Simulation summary

With r2SCAN+rVV10, we obtain for the band of the bend of OH bonded to two Al and Zn (the 3rd highest in wavenumber of 3 such; 2 modes per cell) at the reacting site after the step O-SiMe3* + ZnEt2 → O-ZnEt* + SiMe3Et (earlier: SiMe3(NMe2) binds at O-H and loses NMe2 as HNMe2) on hydroxylated α-Al2O3(0001), with 15.3 bridging OH per nm² (1.4 nm² cell) (remark: such values missed their lab check in r2SCAN+rVV10; the product may have lower forms) a harmonic wavenumber (intensity-weighted mean) of 882 cm-1 and a harmonic wavenumber with D in place of H of 690 cm-1.
With rev-vdW-DF2, we obtain for the band of the O-H stretch of weakly hydrogen-bonded OH bonded to Si (2 modes per cell) at the reacting site before the step O-H* + O-MoOCl3* → (O)2MoOCl2* + HCl (earlier: MoOCl4 binds at O-H and loses Cl as HCl) on amorphous SiO2 with 4.1 OH/nm² (A_cell = 1.5 nm²) (remark: such values missed their lab check in r2SCAN+rVV10; one small patch, and a learned potential made the glass) a harmonic wavenumber (intensity-weighted mean) of 3606 cm-1.
Calculations on the Be-Si pair (Be_Ga–Si_Ga) in AsGa (charge 0, Cs symmetry, local vibrational mode: the 2nd highest of 6) with PBEsol at r2SCAN's lattice yield a harmonic wavenumber (64-site cell, one k-point) of 488 cm-1.
With PBEsol at r2SCAN's lattice, we obtain for the P-F pair (P_Si–F_i) in 4H-CSi (4H polytype, charge 0, Cs symmetry, local vibrational mode: the highest of 2 found about its light atoms, mostly of atoms other than the defect's P and F, in a phonon gap) (remark: its lab check passed, but had no case like this; further local modes may be missing) a harmonic wavenumber of 696 cm-1.
Calculations on the Zn-F pair (Zn_Ga–F_i) in GaN (charge -1, Cs symmetry, local vibrational mode: the highest of 6, mostly of atoms other than the defect's F) with r2SCAN (remark: may lie within the host's longitudinal optical band) yield a harmonic wavenumber of 773 cm-1.
Calculations on the band of the N-H stretch of weakly hydrogen-bonded NH bonded to two Si (one mode per cell) at the reacting site after the step N-H* + SiCl4 → N-SiCl3* + HCl on NH2/NH-terminated β-Si3N4(0001) (6.0 NH2 nm⁻², 6.0 NH nm⁻²) (A_cell = 1.5 nm²) with PBEsol (remark: such values missed their lab check in r2SCAN+rVV10; the product may have lower forms) yield a harmonic wavenumber of 3329 cm-1.
With r2SCAN+rVV10, we obtain for the band of the bend of OH bonded to two Zn (the higher in wavenumber of 2 such; one mode per cell) at the reacting site before the step O-H* + O-ZnEt* → (O)2Zn* + C2H6 (earlier: ZnEt2 binds at O-H and loses Et as C2H6) on amorphous InGaZnO4 with 6.9 OH/nm² (A_cell = 1.2 nm²) (remark: such values missed their lab check in r2SCAN+rVV10; one small patch, and a learned potential made the glass) a harmonic wavenumber of 777 cm-1 and a harmonic wavenumber with D in place of H of 580 cm-1.
With r2SCAN, we obtain for the C-Si pair (C_O–Si_Hf) in ordered Hf0.5Zr0.5O2 (Pc) (polar orthorhombic phase, Hf and Zr in alternate (001) planes, charge -2, at a 4-fold site of O, C1 symmetry, local vibrational mode: the highest of 3) (remark: its lab check passed, but had no case like this; the structure may be metastable in r2SCAN) a harmonic wavenumber of 903 cm-1, a harmonic wavenumber (³⁰Si in place of ²⁸Si at the defect's Si) of 899 cm-1, a harmonic wavenumber (¹³C in place of ¹²C at the defect's C) of 880 cm-1 and a harmonic wavenumber (¹⁸O in place of ¹⁶O at an O 1.70 Å from the defect's Si) of 896 cm-1.
With rev-vdW-DF2, we obtain for the band of the antisymmetric deformation of CH3 bonded to C (the higher in wavenumber of 2 such; one mode per cell) at the reacting site before the step Et* + H* → C2H6 (earlier: C2H6 dissociates at a bond to H) on bare Rh(111) (1.0 nm² cell) (remark: such values missed their lab check in r2SCAN+rVV10) a harmonic wavenumber of 1414 cm-1.
With r2SCAN+rVV10, we obtain for the band of the Hf-O stretch of O bonded to Hf and Si (mixed with the motion of the slab's own bonds; one mode per cell) at the reacting site after the step O-H* + HfCl4 → O-HfCl3* + HCl on OH–Si(111) with one OH on every atop site (A_cell = 1.2 nm²) (remark: an idealized termination; the product may have lower forms) a harmonic wavenumber of 466 cm-1 and a harmonic wavenumber with D in place of H of 467 cm-1.
Calculations on the band of the scissor of CH2 bonded to C and Zn (one mode per cell) at the reacting site after the step ZnEt2 → ZnEt* + Et* on Ru(0001), with a quarter layer of O in hcp hollows (2×2) (A_cell = 1.0 nm²) with rev-vdW-DF2 (remark: such values missed their lab check in r2SCAN+rVV10; the product may have lower forms) yield a harmonic wavenumber of 1400 cm-1.
With PBEsol at r2SCAN's lattice, we obtain for the Ti-H pair (Ti_Hf–H_i) in ferroelectric orthorhombic HfO2 (charge -3, C1 symmetry, local vibrational mode: the 2nd highest of 3) a harmonic wavenumber of 1357 cm-1.
With rev-vdW-DF2, we obtain for the band of the umbrella of CH3 bonded to Ir (one mode per cell) at the reacting site after the step Pt(MeCp)Me3 → Pt(MeCp)Me2* + Me* on bare Ir(111) (1.0 nm² cell) (remark: such values missed their lab check in r2SCAN+rVV10; other bonds also changed, which the equation doesn't show; the product may have lower forms) a harmonic wavenumber of 1160 cm-1.
With rev-vdW-DF2, we obtain for the band of the rock of CH3 bonded to C (mixed with the C-C stretch of CH3 bonded to C; the 3rd highest in wavenumber of 8 such; 2 modes per cell) at the reacting site after the step SiH3(NiPr2) → SiH3* + NiPr2* on clean Mo(110) (A_cell = 1.1 nm²) (remark: such values missed their lab check in r2SCAN+rVV10; the product may have lower forms) a harmonic wavenumber (intensity-weighted mean) of 916 cm-1.
Calculations on the band of the antisymmetric Cu-N stretch of N bonded to two C and two Cu (mixed with the skeletal bend at N bonded to two C and two Cu; one mode per cell) at the reacting site after the step SiMe3(NMe2) → SiMe3* + NMe2* on bare Cu(110) (1.1 nm² cell) with PBEsol (remark: such values missed their lab check in r2SCAN+rVV10; the product may have lower forms) yield a harmonic wavenumber of 379 cm-1.
With r2SCAN, we obtain for the vacancy-H pair (V_Si–H_i) in O4SiZr (I41/amd) (charge -3, C1 but nearly Cs symmetry, local vibrational mode: the only one, mainly a stretch of O-H) a harmonic wavenumber of 3457 cm-1, a harmonic wavenumber (D in place of the defect's H) of 2518 cm-1 and a harmonic wavenumber (¹⁸O in place of ¹⁶O at an O 0.98 Å from the defect's H) of 3446 cm-1.
With HSE06, we obtain for F on S's site next to O on S's site in 2H-MoS2 (P63/mmc) (2H polytype, at the measured lattice, charge 0, Cs symmetry, local vibrational mode: the 2nd highest of 4) a harmonic wavenumber of 519 cm-1.
Calculations on the band of the twist of SiH2 bonded to two Si (mixed with the wag of SiH2 bonded to two Si; rock of SiH3 bonded to Si; one mode per cell) at the reacting site after the step Si2H6(g) → Si2H5* + H* (at the two atoms of one dimer (bare Si and bare Si)) on clean Si0.5Ge0.5(001) (2 × 1) (A_cell = 2.5 nm²) with rev-vdW-DF2 (remark: the product may have lower forms) yield a harmonic wavenumber of 648 cm-1.
Calculations on the Hf-N pair (Hf_La–N_O) in hexagonal La2O3 (charge 0, at a 4-fold site of O, C3v symmetry, local vibrational mode: the highest of 3, mainly a stretch of Hf-N) with PBEsol at r2SCAN's lattice (remark: its lab check passed, but had no case like this) yield a harmonic wavenumber of 739 cm-1.
With PBEsol at r2SCAN's lattice, we obtain for B on Si's site next to Ti on Hf's site in HfSiO4 (I41/amd) (charge -1, C2v symmetry, local vibrational mode: the highest of 4, in a phonon gap) (remark: its lab check passed, but had no case like this) a harmonic wavenumber of 829 cm-1.